Computed values

At the PBEsol level, BrCs$_{2}$IK$_{2}$O [I4mm] (remark: doubtful: two programs disagree under PBEsol) shows a polycrystalline Poisson's ratio ν (Hill average) of 0.304.
According to PET-OMAD-S (machine-learned potential), Cs$_{3}$H$_{4}$K [Pm$\bar{3}$m] has a polycrystalline Poisson's ratio ν (Hill average) of 0.246, a longitudinal sound velocity v$_{l}$ (polycrystalline) of 2.700 km/s, a transverse sound velocity v$_{t}$ of the polycrystalline aggregate of 1.566 km/s and a Debye temperature from elastic constants of 168.9 K.
According to PBEsol, La3AlS [Pm-3m] has a polycrystalline Poisson's ratio ν (Hill average) of 0.289, a longitudinal sound velocity v$_{l}$ (polycrystalline) of 4.355 km/s, a transverse sound velocity v$_{t}$ of the polycrystalline aggregate of 2.373 km/s and a Debye temperature from elastic constants of 249.2 K.
According to PBEsol, GaInScZn [Pmmm] has a polycrystalline Poisson's ratio ν (Hill average) of 0.232, a longitudinal sound velocity v$_{l}$ (polycrystalline) of 4.746 km/s, a transverse sound velocity v$_{t}$ of the polycrystalline aggregate of 2.805 km/s and a Debye temperature from elastic constants of 353.2 K.